Computed values

[DFT-PBEsol] monoclinic Cd4O3S [#8]: average distance from S to its 4 nearest neighbors = 2.462 Å, average distance from O to its 4 nearest neighbors = 2.225 Å
[DFT-r2SCAN] triclinic CuGaHg2STe3 [#1]: average distance from S to its 4 nearest neighbors = 2.474 Å
[DFT-r2SCAN] triclinic Hf2OS5Zn2 [#1]: average distance from S to its 4 nearest neighbors = 2.563 Å
[DFT-HSE06] monoclinic Hg4Mg2SSe5 [#8]: average distance from S to its 4 nearest neighbors = 2.522 Å, average distance from Se to its 4 nearest neighbors = 2.644 Å
[DFT-HSE06] Hg2Zn4TeSSe4 [C2]: average distance from S to its 4 nearest neighbors = 2.484 Å, average distance from Te to its 4 nearest neighbors = 2.697 Å
[DFT-r2SCAN] monoclinic HgMg2S3TeZn [#8]: average distance from S to its 4 nearest neighbors = 2.476 Å, average distance from Te to its 4 nearest neighbors = 2.716 Å